Simulation summary

[GGA-PBE] ordered In0.5Al0.5N (R3m), +0.8% uniaxial strain along [0001]: lattice constant a = 3.326 Å, lattice constant c = 33.40 Å, density = 5.287 g/cm³, mean distance to the nearest neighbour = 1.992 Å, shortest distance from Al to its first shell of neighbours = 1.877 Å, longest distance from Al to its first shell of neighbours = 2.011 Å